With DFT-r2SCAN, we obtain for Th₂Sc in No. 139 a formation energy of 0.05 eV per atom. Calculations on CaCoCrWSe₆ in No. 1 with DFT-r2SCAN yield a density of 5.90 g/cm³, an energy above competing phases of 115 meV/atom and a cohesive energy of 4.18 eV/atom. With G0W0 from HSE06 with spin-orbit coupling, we obtain for Na₂Mg₃Pb₂ in No. 166 an inversion energy by G0W0 (negative if inverted) of -0.48 eV, a margin of the class by G0W0 of 0.23 eV and a lasting inversion energy by G0W0 of 0.00 eV. Calculations on YNbF₆ in No. 6 with DFT-r2SCAN yield a formation energy of -3.73 eV per atom.